Simulation summary

## PtPdGe2 (P21/m)
GGA-PBE results
remark: doubtful: it includes the strain energy of another functional's geometry
ΔHf: -0.47 eV/atom

## FeCoNi2B2 (Fmm2)
PET-OMat-S (machine-learned potential) results
ΔHf: -0.26 eV/atom

## Zr3NbC4 (Pm-3m)
optB88-vdW results
remark: doubtful: it includes the strain energy of another functional's geometry
ΔHf: -0.96 eV/atom

## MgZn2O3 (Pmm2)
r²SCAN results
ΔHf: -2.03 eV/atom

## TaW2MoSe8 (Pmm2)
LDA results
remark: doubtful: it includes the strain energy of another functional's geometry
ΔHf: -0.68 eV/atom

## ordered In0.5Ga0.5Sb0.5As0.5 (R3m)
r²SCAN results
ΔHf: -0.22 eV/atom

## AgAlSn2O6 (P4/mmm)
GGA-PBEsol results
remark: doubtful: it includes the strain energy of another functional's geometry
ΔHf: -1.00 eV/atom

## HfTi2CN2 (P3m1)
GGA-PBE results
remark: doubtful: it includes the strain energy of another functional's geometry
ΔHf: -1.42 eV/atom

## Rb2AuAlF6 (Fm-3m)
TPSS results
ΔHf: -2.58 eV/atom

## paraelectric lithium niobate
GGA-PBEsol results
ΔHf: -2.61 eV/atom
measured: LiNbO3 (hexagonal, R3c): formation enthalpy -1365.2 kJ/mol (298 K)

## YSc2N3 (Immm)
WC results
remark: doubtful: it includes the strain energy of another functional's geometry
ΔHf: -1.95 eV/atom

## MgZrH6 (R-3m)
PET-MAD-S 1.6 (machine-learned potential) results
ΔHf: -0.21 eV/atom

## YScN2 (P4/mmm)
MACE-MPA-0 (machine-learned potential) results
ΔHf: -1.77 eV/atom

## Cs2AuCl4 (I4/mmm)
GGA-PBEsol results
ΔHf: -1.32 eV/atom

## ordered Hf0.5Zr2.5Ti2Si3 (Amm2)
SevenNet-l3i5 (machine-learned potential) results
ΔHf: -0.85 eV/atom

## ordered Sc0.6In0.4N (C2/m)
PET-OMat-S+D3(BJ) (machine-learned potential) results
ΔHf: -1.20 eV/atom